Compound & Symmetry & Case & Theory & Result \\
\hline
Ga1 La3 Zn2 & P4/mmm, tetragonal & +1.5% biaxial strain in the (100) plane, other dimensions held & r²SCAN & mean nearest-neighbor separation 3.273 angstrom; distance from lanthanum to the closest atom in its first coordination shell 3.258 angstrom; longest center-to-vertex distance in the La coordination polyhedron 3.329 angstrom \\
In2TeS & Pmn21 & +2% uniaxial strain along [001], other dimensions held & r²SCAN & mean nearest-neighbor separation 2.640 angstrom; distance from sulfur to the closest atom in its first coordination shell 2.550 angstrom; longest center-to-vertex distance in the S coordination polyhedron 2.607 angstrom \\
Ta3Ru & Pm-3n & on the lattice of Mo3Ru & r²SCAN & mean nearest-neighbor separation 2.551 angstrom; mean Ta-site bond distance (CN = 14) 2.880 angstrom \\
chalcopyrite CdSnAs2 & I-42d, tetragonal & +1.6% biaxial strain in the (110) plane, other dimensions held & PBEsol & mean nearest-neighbor separation 2.648 angstrom; distance from arsenic to the closest atom in its first coordination shell 2.646 angstrom; longest center-to-vertex distance in the As coordination polyhedron 2.667 angstrom \\
O3 Pb1 Ti1 & R3m, rhombohedral & on the lattice of PbHfO3 & PBEsol & mean nearest-neighbor separation 1.975 angstrom; mean Ti-site bond distance (CN = 6) 2.075 angstrom \\
Cu2GaAlTe4 & I-42m & on the lattice of Cu2InAlTe4 & r²SCAN & mean nearest-neighbor separation 2.634 angstrom; mean Ga-site bond distance (CN = 4) 2.705 angstrom \\
Hg1 Na2 S3 Sn1 Te1 & Cm, monoclinic & on the lattice of Ag2HgSnS3Te & r²SCAN & mean nearest-neighbor separation 2.499 angstrom; mean Na-site bond distance (CN = 4) 2.676 angstrom \\
Ca1 O6 Sb2 & C2/m, monoclinic & on the lattice of CaV2O6 & PBEsol & mean nearest-neighbor separation 1.922 angstrom; mean Sb-site bond distance (CN = 5) 1.971 angstrom \\
TiPtRu2 & P4/mmm & on the lattice of TiPtNi2 & r²SCAN & mean nearest-neighbor separation 2.616 angstrom; mean Ru-site bond distance (CN = 12) 2.618 angstrom \\
ordered Ga0.5Al0.25In0.25As0.75Sb0.25 & Cm, monoclinic & +2% biaxial strain in the (100) plane, other dimensions held & r²SCAN & mean nearest-neighbor separation 2.540 angstrom; distance from aluminum to the closest atom in its first coordination shell 2.498 angstrom; longest center-to-vertex distance in the Al coordination polyhedron 2.647 angstrom \\
Cu1 La1 Pd1 Y1 & F-43m, cubic & on the lattice of YScPdCu & r²SCAN & mean nearest-neighbor separation 2.930 angstrom; mean La-site bond distance (CN = 8) 2.930 angstrom \\
CaIr2SiGe & I4mm & +2% biaxial strain in the (100) plane, other dimensions held & r²SCAN & mean nearest-neighbor separation 2.565 angstrom; distance from silicon to the closest atom in its first coordination shell 2.370 angstrom; longest center-to-vertex distance in the Si coordination polyhedron 2.657 angstrom \\
As1 Li1 Sr1 & P-6m2, hexagonal & on the lattice of LiBaAs & PBEsol & mean nearest-neighbor separation 2.869 angstrom; mean Sr-site bond distance (CN = 12) 3.434 angstrom \\
Ge2 Nb1 Ti1 & P2/m, monoclinic & on the lattice of HfTiGe2 & r²SCAN & mean nearest-neighbor separation 2.661 angstrom; mean Nb-site bond distance (CN = 12) 2.938 angstrom \\
O5 Ta2 & Pmmn, orthorhombic & -3% biaxial strain in the (001) plane, other dimensions held & r²SCAN & mean nearest-neighbor separation 1.855 angstrom; distance from oxygen to the closest atom in its first coordination shell 1.815 angstrom; longest center-to-vertex distance in the O coordination polyhedron 2.145 angstrom \\
C49 TiSi2 & Cmcm, orthorhombic & +2% biaxial strain in the (100) plane, other dimensions held & r²SCAN & mean nearest-neighbor separation 2.516 angstrom; distance from titanium to the closest atom in its first coordination shell 2.616 angstrom; longest center-to-vertex distance in the Ti coordination polyhedron 2.834 angstrom \\
F6 Lu1 Ni1 & R-3, rhombohedral & on the lattice of LuRhF6 & PBEsol & mean nearest-neighbor separation 1.901 angstrom; mean Ni-site bond distance (CN = 6) 1.870 angstrom \\
B1 Ni1 W1 & Cmcm, orthorhombic & on the lattice of TaNiB & r²SCAN & mean nearest-neighbor separation 2.125 angstrom; mean W-site bond distance (CN = 11) 2.503 angstrom \\
In1 Lu1 Mg2 Y2 & P-3m1, trigonal & +1.5% biaxial strain in the (0001) plane, other dimensions held & r²SCAN & mean nearest-neighbor separation 3.175 angstrom; distance from magnesium to the closest atom in its first coordination shell 3.139 angstrom; longest center-to-vertex distance in the Mg coordination polyhedron 3.827 angstrom \\
Ga4 O7 Sr1 & C2/c, monoclinic & +1.6% uniaxial strain along [001], other dimensions held & HSE06 & mean nearest-neighbor separation 1.887 angstrom; distance from oxygen to the closest atom in its first coordination shell 1.803 angstrom; longest center-to-vertex distance in the O coordination polyhedron 1.894 angstrom \\
Hf1 O3 Y2 & I4/mmm, tetragonal & on the lattice of Y2HfN3 & r²SCAN & mean nearest-neighbor separation 2.314 angstrom; mean O-site bond distance (CN = 6) 2.385 angstrom \\
NiAsTe & Pmn21 & on the lattice of NiAsSe & r²SCAN & mean nearest-neighbor separation 2.345 angstrom; mean Te-site bond distance (CN = 4) 2.510 angstrom \\
CaMgAu2Sn & I-4m2 & on the lattice of SrMgAu2Sn & r²SCAN & mean nearest-neighbor separation 2.888 angstrom; mean Ca-site bond distance (CN = 16) 3.599 angstrom \\
beta-SrAl2O4 & P6322, hexagonal & on the lattice of BaAl2O4 & HSE06 & mean nearest-neighbor separation 1.913 angstrom; mean Sr-site bond distance (CN = 9) 2.914 angstrom \\